According to LAK on r²SCAN geometries, an O atom (bonded to 1 Ga and 3 Zn; to 1 Ga and 2 Zn without the defect; 3.55 Å from the defect) at an O vacancy holding one H (charge +1; as H on metal; the missing O was bonded to 1 Ga and 2 Zn; nearest metals Ga at 1.7 Å, Zn at 1.8 Å, Zn at 2.4 Å, Zn at 3.3 Å and Zn at 3.4 Å) in a-InGaZnO4 (low density, 5.53 g/cc) (remark: such values missed their lab check; a learned potential made the glass) has an electric quadrupole coupling constant C_Q of the O-17 nucleus of 3.98 MHz.